Sb on Si's site in TiSi2 in Cmcm (the lowest of the inequivalent sites, rich limits set by the pure elements or spontaneous vacancies, ignoring other compounds) was studied in RPBE on r²SCAN geometries (remark: not checked against measurements), where its heat of solution of bulk antimony at the Ti-rich limit equals 0.94 eV and its heat of solution of bulk antimony at the Si-rich limit equals 1.63 eV.